Simulation summary

AuAgIn (I4mm) by HSE06 (remark: doubtful) -> Fermi-surface average of v_F 15.46 10⁵ m/s
CdLi2Sb (#225) by LDA (remark: doubtful) -> Fermi-surface average of v_F 10.41 10⁵ m/s
IrRuZrSc (#216) by optB88-vdW (remark: doubtful) -> Fermi-surface average of v_F 3.494 10⁵ m/s
Al3Zn (#123) by LDA (VWN) (remark: doubtful) -> Fermi-surface average of v_F 10.41 10⁵ m/s
Fe2CrV (#216) by AM05 (remark: doubtful) -> Fermi-surface average of v_F 2.055 10⁵ m/s
Zr3Au (P4/mmm) by r2SCAN (remark: doubtful) -> Fermi-surface average of v_F 2.912 10⁵ m/s
PtBa2Si (#38) by HSE06 (remark: doubtful) -> Fermi-surface average of v_F 3.509 10⁵ m/s
Pb3Yb (#221) by BLYP (remark: doubtful) -> Fermi-surface average of v_F 5.752 10⁵ m/s
Ni3In (I4/mmm) by HSE06 -> Fermi-surface average of v_F 4.738 10⁵ m/s